First-principles data

BaTe₃ [P4̄2₁m] was studied in HSE, where its computed smallest valence-to-conduction band separation at the same k-point equals 1.60 eV.
TiFe5Al2 [I41/amd] was studied in r²SCAN, where its atomic volume equals 12.8 Å³ per atom.
CrRb₂S₄ [C2/m] was studied in GGA-PBE, where its atomic volume equals 31.5 Å³ per atom.
Within r²SCAN+U+rVV10, KLiMn₂O₄ [C2/m] is found to have a computed smallest valence-to-conduction band separation at the same k-point of 2.16 eV.
Within r²SCAN, BaSiO3 [R-3m] is found to have a formation energy of -2.99 eV/atom. As measured, BaSiO3 (P212121) has a formation enthalpy of -1623.6 kJ/mol (298 K).
Within GGA-PBE, BaPtSi3 [I4mm] is found to have an atomic volume of 19.9 Å³ per atom.
Within r²SCAN, FeIr2B [Pnma] is found to have a formation energy of -0.13 eV/atom.
Within r²SCAN, As₃Co₂FeMn₃ [Amm2] is found to have a formation energy of -0.26 eV/atom.
Within GGA-PBE, CrMnO₆Sb [P312] is found to have a largest atom-resolved magnetic moment of 2.31 μ_B, a μ_0M of 0.00 T and a min(E_non-FM) − E_FM of -68 meV per magnetic atom.
Li2ZrSe3 [P63/mcm] was studied in GGA-PBE, where its magnetic moment equals 0.00 Bohr magnetons per atom.
Cl₅Re [C222₁] was studied in r²SCAN+rVV10, where its crystal density equals 4.25 g/cm³, its energy relative to competing phases equals 19 meV per atom and its E_coh equals 3.26 eV/atom. Measurements on Cl5Re (P21/c) find a density of 3.98 g/cm³.
Within r²SCAN+rVV10, NaBaAs [P4/nmm] is found to have a magnetic moment of 0.00 Bohr magnetons per atom.
Within r²SCAN, BiNa₂Tl [Fm3̄m] is found to have a formation energy of -0.38 eV/atom.
Mn7O8 [Fm-3m] was studied in r²SCAN+rVV10, where its crystal density equals 5.16 g/cm³, its energy relative to competing phases equals 53 meV per atom and its E_coh equals 5.10 eV/atom.
Within GGA-PBE, Ge [I4̄3d] is found to have a magnetic moment of 0.00 Bohr magnetons per atom.
Within r²SCAN, Li₃S₄Ta [Pmn2₁] is found to have a G of 9 GPa and a modulus of elasticity in tension of 23 GPa.